CrRuAs (P-62m); r2SCAN; magnetization M: 0.00 Bohr magnetons per atom
tetragonal Sc5Ni4Ag (P4/mmm, tetragonal); r2SCAN; wavelength at the reflectance minimum: 540 nm; dip reflectivity R_dip: 32 %
cubic CaMgTl2 (Fm-3m, cubic); r2SCAN; ε2^inter(0.5 eV): 177; ε2^inter(0.75 eV): 48; ε2^inter(1 eV): 23; ε2^inter(1.25 eV): 13; ε2^inter(1.5 eV): 10; ε2^inter(2 eV): 4.3
tetragonal VNi9In2 (P4/mmm, tetragonal); r2SCAN; ε2^inter(0.5 eV): 59; ε2^inter(0.75 eV): 72; ε2^inter(1 eV): 81; ε2^inter(1.25 eV): 72; ε2^inter(1.5 eV): 48; ε2^inter(2 eV): 26